First-principles data

Crystal  Space group  Case  Method  Remark  Result
ordered GaSe₀.₅S₀.₅  P6̄m2  -  r²SCAN+rVV10  -  ΔHf -0.71 eV atom⁻¹
Ga₄S  I4/m  -  r²SCAN+rVV10, with independent particles  -  Im(ñ) of the film at 193 nm 2.27; film RI at 193 nm 0.56
Sc₃InS₆  R3  -  DFT-r2SCAN  -  theoretical Eg^dir 2.18 eV
Li2VSiO5  P4/nmm  -  r²SCAN+U  -  ΔHf -2.72 eV atom⁻¹
Mn₂CrO₄  C2/c  -  DFT-r2SCAN  -  theoretical VBM–CBM gap 1.00 eV
HfZrSeS₅  Pm  -  HSE06+D3  relaxed again to a volume 9% smaller than its try's  ω_max(Γ) in HSE06 without LO-TO splitting 547 cm^-1; strongest IR line intensity normalized to the sum of all IR intensities, calculated with HSE06 36 %; integrated molar absorption coefficient of the strongest IR line at the HSE06 level 658 km/mol per formula unit; volume-normalised total infrared band strength at the HSE06 level 11.27 km/mol per Å³; ν (strongest IR line, HSE06) 254 cm^-1
Ac₅Pt₂O₁₂  C2/m  -  DFT-r2SCAN  -  theoretical VBM–CBM gap 0.00 eV
Ni₆GaAs  P4/mmm  -  DFT-r2SCAN  -  degree of current spin polarization (negative when minority-spin dominated) 8 %; minimum plasma frequency over all directions 1.96 eV; highest Drude plasma frequency along any direction 2.22 eV; resistivity scaling figure of merit ρ0 × λ 22.5 10⁻¹⁶ Ω m²; ρλ along the best axis 21.0 10⁻¹⁶ Ω m²; ρ0λ along the worst transport axis 26.1 10⁻¹⁶ Ω m²
InNb₂O₆  C2/m  -  DFT-r2SCAN  -  ΔHf -2.51 eV atom⁻¹
Zr₂AsTe  R3m  -  DFT-r2SCAN  -  bulk elastic modulus 103 GPa
SbCl₂F  P2₁/c  -  DFT-r2SCAN  -  net spin moment 0.00 μB per atom
Ti₆ON₂  P4₂/mnm  (113) surface plane  DFT-r2SCAN  -  surface energy per unit area 2.27 J/m²
EuGe2-type CaSi2  P-3m1  -  DFT-r2SCAN  -  bulk elastic modulus 65 GPa
TeSe₂  C2  -  r²SCAN+rVV10  -  mean atomic volume 28.8 Å³ per atom
RhGe  Pnma  -  linear response in r²SCAN  -  electron-phonon coupling constant λ 0.63
CaPb₆Sn₂  Immm  -  DFT-r2SCAN  -  mean atomic volume 30.1 Å³ per atom